Simulation summary

compound & space group & functional & calculated bandgap [eV] \\
\hline
Ba2HfZrS6 & P4mm & HSE & 1.27 \\